monoclinic zirconia (P2_1/c, no. 14), lanthanum–gallium complex (La(Zr)–Ga(Zr)), charge -1, spin 1/2, about C1 symmetry, nucleus: Zr with 7 O at 2.07 to 2.22 Å, 2.18 Å from the atom with the most spin; r2SCAN on HSE06 geometries (remark: this charge is never the stable one; the isotropic part lacks core polarization; in a test radical the isotropic part was over 25% off the all-electron value); ⁹¹Zr dipolar hyperfine term T (A∥ = a_iso + 2T): 0.31 MHz
HZO (HfZrO4) (Pc, no. 7), titanium–carbon complex (Ti(Hf)–C(O)), polar orthorhombic phase, Hf and Zr in alternate (001) planes, charge -1, spin 1/2, on the O site with 2 Hf and 1 Zr at a mean 2.11 Å, about C1 symmetry, nucleus: Zr with 6 O at 2.03 to 2.32 Å and 1 C at 2.27 Å, 2.27 Å from the atom with the most spin; DD-PBE0 on HSE06 geometries (remark: hardly checked against measurements for such a metal; this charge is never the stable one; the isotropic part lacks core polarization); ⁹¹Zr dipolar hyperfine term T (A∥ = a_iso + 2T): -1.85 MHz
monoclinic hafnium oxide, zirconium–lutetium complex (Zr(Hf)–Lu(Hf)), charge 0, spin 1/2, about C1 symmetry, nucleus: Zr with 7 O at 2.01 to 2.27 Å, part of the defect, 3.8 Å from the atom with the most spin; r2SCAN on HSE06 geometries (remark: the isotropic part lacks core polarization; in a test radical the isotropic part was over 25% off the all-electron value); ⁹¹Zr dipolar hyperfine term T (A∥ = a_iso + 2T): -0.05 MHz
ZrSiO4 (I41/amd), Al on Si's site, charge 0, spin 1/2, about Cs symmetry, nucleus: Zr with 8 O at 2.07 to 2.30 Å, 2.22 Å from the atom with the most spin; DD-PBE0 on HSE06 geometries (remark: a lower, rearranged state exists; the isotropic part lacks core polarization); ⁹¹Zr dipolar hyperfine term T (A∥ = a_iso + 2T): 0.62 MHz
alpha-Al2O3 (R-3c), Ca on Al's site next to Zr on Al's site, charge +1, spin 1/2, about C1 symmetry, nucleus: Zr with 6 O at 2.01 to 2.09 Å, part of the defect, 5.37 Å from the atom with the most spin; HSE06 (remark: the isotropic part lacks core polarization); ⁹¹Zr dipolar hyperfine term T (A∥ = a_iso + 2T): -0.06 MHz